DFT-r2SCAN predicts that an O atom (bonded to 2 Ga and 1 Zn; 3.95 Å from the defect) at interstitial H (charge +1; as a hydroxyl; nearest metals In at 2.6 Å, Zn at 2.6 Å, Ga at 2.7 Å, In at 2.8 Å and Zn at 2.8 Å) in low-density non-crystalline InGaZnO4 (mass density 5.24 g/cm³) (remark: such values missed their lab check; a learned potential made the glass) has a ¹⁷O quadrupole coupling constant (C_Q) of 5.43 MHz and an asymmetry parameter of the nuclear quadrupole interaction of 0.40.